Calculations on the band of the C-C stretch of CH bonded to two C (mixed with the bend of CH bonded to two C; the 3rd highest in wavenumber of 4 such; one mode per cell) at the reacting site after the step RuCp2 → Ru(C5H5)* + C5H5* on clean Al(111) surface (1.1 nm² cell) with PBEsol (remark: such values missed their lab check in r2SCAN+rVV10; the product may have lower forms) yield a harmonic frequency ω of 1113 cm-1.
With PBEsol (partly with r2SCAN force constants) + T-matrix and Boltzmann transport, we obtain for Te_Ge in alpha-germanium (charge +1, 1 unpaired electron, no free-carrier scattering, 1e20 defects/cm³) (remark: the same calculation in r2SCAN missed its lab check on dopants that give free carriers; leaves out scattering by the defect's spin or reorientation; from a small supercell, whose images affect the defect strongly; the host's gap nearly or wholly closes in this functional) a phononic thermal conductivity k_ph at 200 K of 50.1 W m-1 K-1, a phononic thermal conductivity k_ph at 400 K of 26.8 W m-1 K-1 and a phononic thermal conductivity k_ph at 600 K of 17.9 W m-1 K-1.
With BEEF-vdW on rev-vdW-DF2 geometries, we obtain for an ordered monolayer of the carboxylic acid C13H26O2 (R-COOH → RCOO* + ½ H2, R = dodecyl) on bare Cu(110) surface (3.72 molecules per nm², 1 per cell) (remark: this kind of calculation missed its lab check; such changes were mostly too negative; a thicker slab binds a little more weakly) a Φ_coated − Φ_uncoated of -0.14 eV.
With PBE0-D3(BJ)/SMD//B3LYP-D4, we obtain for Si-O bond breaking in silicon oxynitride (modeled by the cluster SiF₃-OSi(NH₂)₃) by H2O with assistance from H₃PO₄ in aqueous solution (3 further explicit waters, etchant at 1 mol/L, associative path) (remark: this method missed its lab check; the change with temperature is unreliable; another of the molecules may react from a side branch more easily) a log10 k (Eyring, per bond, k in s⁻¹, 80 °C, 1 M etchant) of 6.6 and a log10 k (Eyring, per bond, k in s⁻¹, 160 °C, 1 M etchant) of 7.4.
With HSE06 on r2SCAN geometries, we obtain for an O atom (bonded to 2 Ga and 1 Zn; 3.24 Å from the defect) at an O vacancy (charge +2; the missing O was bonded to 2 Ga and 2 Zn; nearest metals Ga at 1.9 Å, Zn at 2.2 Å, Zn at 2.3 Å, Ga at 3.3 Å and Zn at 3.6 Å) in amorphous Ga-Zn oxide (Ga:Zn = 1:1) (remark: such values missed their lab check; a learned potential made the glass; includes a lasting rearrangement of the glass) a ¹⁷O quadrupolar coupling constant C_Q of 5.57 MHz.
With r2SCAN, we obtain for a Zn atom (bonded to 5 O; 3.18 Å from the defect) at an O vacancy (charge +2; the missing O was bonded to 2 In and 1 Zn; nearest metals Zn at 2.3 Å, In at 2.5 Å, In at 2.9 Å, Zn at 3.2 Å and In at 3.2 Å) in amorphous In-Zn oxide (In:Zn = 5:1) (remark: such values missed their lab check; a learned potential made the glass; the sign means little, as η is near 1) a nuclear quadrupole coupling constant C_Q of ⁶⁷Zn of 11.4 MHz and a quadrupolar asymmetry parameter η_Q of 0.96.
With r2SCAN+rVV10, we obtain for the ligand transfer Cl* + Htfac → tfac* + HCl (tfac = trifluoroacetylacetonate), which hands tfac to a top Mg atom (originally bonded to 5 Cl) on MgCl₂(10-14) surface (1.56 nm² cell) a zero-point energy contribution to the adsorption energy prior to reaction of 0.01 eV and a zero-point correction to ΔE_r, non-interacting reactants to non-interacting products of -0.15 eV.
With r2SCAN, we obtain for a Ga atom (with a share of the trapped electrons; neighbours O at 1.86, 1.88 and 1.95 Å; nearest metal Ga at 2.60 Å; 1.54 Å from the defect) at an O vacancy (charge 0; the missing O was bonded to 1 In and 2 Ga; nearest metals Ga at 1.5 Å, Ga at 1.7 Å, In at 2.7 Å, Ga at 3.3 Å and Zn at 3.6 Å) in amorphous mixed oxide of indium, gallium and zinc in the atomic proportions 3:2:1 (remark: not checked against measurements; a learned potential made the glass; with the core hole its sign may differ) an initial-state gallium 1s core-electron binding energy minus its mean value in the film without defects of -0.12 eV and an initial-state Ga 1s core-level shift (CLS) from the same atom's binding energy in the pristine structure of 0.12 eV.
With harmonic transition-state theory on optB88-vdW//rev-vdW-DF2, we obtain for the reaction Ni(CH2CHCH2)(Cp)* + O* → Ni(CH2CHCH2)* + cyclo[CH(O)CHCHCHCH]* on Ni(111) (remark: the same calculation in rev-vdW-DF2 missed its lab check on barriers; the path may rise further; only an estimate, as no saddle converged) a log10 k_b (s⁻¹ per site, unit coverages) at 300 °C of 5.9.
Calculations on the band of the Hf-N stretch of N bonded to two C and Hf (mixed with the torsion of CH3 bonded to N; one mode per cell) at the reacting site after the step N-H* + Hf(NMe2)4 → N-Hf(NMe2)3* + HNMe2 on Si₃N₄ (amorphous, surface NH₂: 4.3 nm⁻², surface NH: 4.3 nm⁻²) (1.2 nm² cell) with r2SCAN+rVV10 (remark: not checked against measurements; one small patch, and a learned potential made the glass; the product may have lower forms; less sure, as it couples to atoms that were held) yield an I_IR per cell (E ⊥ surface) of 5.5 km/mol.
Calculations on the band of the wag of CH2 bonded to C and S (mixed with the rock of CH3 bonded to C; one mode per cell) at the reacting site after the step EtSH → SEt* + H* (EtSH dissociates at a bond to H) on clean Mo(110) surface (1.1 nm² cell) with PBEsol (remark: not checked against measurements; the product may have lower forms) yield an I_IR per cell (E ⊥ surface) of 7.0 km/mol.
With PBEsol (partly with r2SCAN force constants) + T-matrix and Boltzmann transport, we obtain for La_B in boron nitride (space group F-43m, No. 216) (charge +2, no free-carrier scattering) (remark: the same calculation in r2SCAN missed its lab check on dopants that give free carriers; the defect's scattering is probably a little low; from a small supercell, whose images affect the defect strongly) a defect concentration at which κ_latt(300 K) is 10% below its defect-free value of 1.9e+18 cm^-3 and a defect concentration at which κ_latt(300 K) is 50% below its defect-free value of 3.4e+19 cm^-3.
With PBEsol, we obtain for tungsten carbide (space group P-6m2, No. 187) (WC-type structure, in biaxial tension in (0001), equal strains in the plane, free along its normal) a mean in-plane true stress σ_∥ (biaxial ε = 0.8%) of 7.02 GPa, a mean in-plane true stress σ_∥ (biaxial ε = 2%) of 16.7 GPa, a mean in-plane true stress σ_∥ (biaxial ε = 4%) of 30.5 GPa, a mean in-plane true stress σ_∥ (biaxial ε = 6%) of 42.0 GPa, a mean in-plane true stress σ_∥ (biaxial ε = 8%) of 51.1 GPa and a mean in-plane true stress σ_∥ (biaxial ε = 10%) of 58.4 GPa.
Calculations on the reaction Al(CH3CH(CH2)CH3)(hfac)* → Al(CH3CH(CH2)CH3)* + hfac* on Al/Cu-terminated θ-CuAl2(101) (hfac: hexafluoroacetylacetonate) with harmonic transition-state theory on rev-vdW-DF2 (remark: this method missed its lab check on barriers; the surface itself rearranges; the saddle has no imaginary mode on a rigid slab) yield a log10 k_b (s⁻¹ per site, unit coverages) at 300 °C of 9.3.
With r2SCAN+rVV10, we obtain for a surface Si atom (bonded to 2 Si and Ge, and to Cl of the adsorbate; 3.4 Å below the adsorbate-free surface's top heavy atom) beside reacted Cl2 (split into 2 × Cl (on Si)) on Si0.5Ge0.5(100)-(2×1), with one Cl on each dimer atom (coverage 0.82 per nm²) (remark: one random arrangement of the alloy; other products may be lower) a lower end of the Si–Si bond-length range of 2.33 Å, an upper end of the Si–Si bond-length range of 2.42 Å, a Si–Ge bond length of 2.41 Å and a Si–Cl bond length to the adsorbate of 2.11 Å.
With r2SCAN on HSE06 geometries, we obtain for La on Zr's site next to Ti on Zr's site in monoclinic ZrO2 (space group P21/c) (charge 0, spin 1/2, about C1 symmetry, nucleus: O with 3 Zr at 2.06 to 2.14 Å, 2.68 Å from the atom with the most spin) (remark: a lower, rearranged state exists; in a test radical the isotropic part was over 25% off the all-electron value) an isotropic hyperfine parameter a for ¹⁷O of -7.23 MHz and a ¹⁷O dipolar hyperfine coupling T (A∥ = a_iso + 2T) of -5.57 MHz.
Calculations on a Co atom (in C5H5Co; bonded to 5 C, and to 3 Rh of the surface) of the adsorbed product of the step Co(C5H5)(CO)* → Co(C5H5)* + CO* (earlier: CoCp(CO)2 dissociates at its bond to CO) on bare Rh(111) (coverage 1.01 per nm²) with r2SCAN ΔSCF on r2SCAN+rVV10 geometries (remark: not checked against measurements; may be in another magnetic state; the product may have lower forms; less sure for a transition metal in a compound) yield a core-level Co 2p3/2 binding-energy shift (relative to Co bonded to 7 C in gaseous CoCp(CO)2, after adding the adsorbate-free surface's work function) of -3.04 eV, an initial-state part of the Co 2p3/2 shift (relative to Co bonded to 7 C in gaseous CoCp(CO)2, after adding the adsorbate-free surface's work function) of 0.35 eV and a final-state (screening) part of the Co 2p3/2 shift (relative to Co bonded to 7 C in gaseous CoCp(CO)2, after adding the adsorbate-free surface's work function) of -3.39 eV.
With HSE06, we obtain for chlorine incorporated in place of oxygen in an amorphous oxide of In, Ga and Zn in the atomic ratio 3:1:1 (remark: a learned potential made the glass; not checked against measurements; a lower hop is often missed; one hop doesn't show how mobile it is) a spread (standard deviation) across sites of the lowest one-hop diffusion barrier of Cl, charge +1 of 0.89 eV.
With r2SCAN+rVV10, we obtain for Mg_3/1T-PtSe₂ (monolayer) (unreacted with the surface) (remark: this method missed its lab check; rests on an intact structure that is metastable against reacting with the surface) an energy of the heaped or upright form relative to the flat-lying form of 0.12 eV.
Calculations on Ir on Zn's site in wurtzite ZnO (space group P63mc) (charge +2, spin 1/2, about Cs symmetry, nucleus: Zn with 4 O at 1.94 to 2.01 Å, 3.5 Å from the atom with the most spin, mean of 2 alike) with HSE06 (remark: sensitive to the k-mesh) yield a ⁶⁷Zn quadrupolar coupling constant C_Q of 18.4 MHz, an electric field gradient asymmetry parameter of 0.07, a ∫(ρ↑ − ρ↓) dV over the atom's Voronoi cell of 0.012 electrons, a PAW-sphere s spin population of the atom of 0.003 electrons, a site-projected net spin of p character (PAW sphere) of 0.005 electrons and an atomic d spin population ρ_d (PAW sphere) of 0.005 electrons.
Calculations on the reaction O-H* + O-TiCl3* → (O)2TiCl2* + HCl (later ligand exchange; following O-H* + TiCl4 → O-TiCl3* + HCl; the grafted Ti is bonded to one O and two OH of the surface) on hydroxyl-terminated hexagonal La₂O₃(0001) with a surface OH density of 10.0 nm⁻² (1.20 nm² cell) with ωB97M-V//r2SCAN+rVV10 (remark: not checked against measurements) yield a reaction energy to the separated products of 1.54 eV.
With r2SCAN+rVV10, we obtain for Mg-Ge co-doped h-BN-like AlN (4.17% Mg, 4.17% Ge of cation sites), constrained to be planar (stress-free, one quasi-random Al44Mg2Ge2N48 cell) (remark: not checked against measurements) an energy relative to the wurtzite-type (B4) structure of 227.9 meV per formula unit.
With HISS, we obtain for a C vacancy with added 3 H near the interface of nitrided SiO2 on the polar faces of 4H-SiC (3.8 Å into the 4H-SiC from interface 1, the Si face, (0001), of 4H-SiC against nitrided SiO2) (remark: one site in one model; the same calculation in HSE06 missed its lab check) a Fermi level above the 4H-SiC VBM at which charge states +3 and +1 have equal formation energy of 0.32 eV, a Fermi level above the 4H-SiC VBM at which charge states +1 and 0 have equal formation energy of 2.41 eV and a Fermi level above the 4H-SiC VBM at which charge states 0 and -1 have equal formation energy of 3.03 eV.
With PBE0-D3(BJ)/SMD//B3LYP-D4, we obtain for the oxidation of the Si–H bond in the silicon cluster model Si(SiH₃)₃–H by HO₂⁻ in aqueous solution (4 further explicit waters, etchant at 1 mol/L, multistep oxidation) (remark: this method missed its lab check) a Gibbs free energy of activation ΔG‡ at 25 °C for the greatest climb from the reactants or any previously reached minimum of 81.5 kJ/mol and a log10 k (Eyring, per bond, k in s⁻¹, 25 °C, 1 M etchant) of -1.5.